Calculated properties

## (100)-oriented ZrGa2-type TiAl2 surface, 7.8-Å-thick slab
r²SCAN results
WF: 4.27 eV